Calculated properties

DFT-HSE06 gives the (001) surface of Ag2MgSiSe3S (Cm) (ending in half a plane of Ag over 2 Se, from the bulk band edges) a VBM depth below vacuum of 5.37 eV. DFT-r2SCAN gives the chalcopyrite BeGeN$_2$(101) surface (top layer half a plane of N, then Be, from the bulk band edges) a VBM depth below vacuum of 6.96 eV.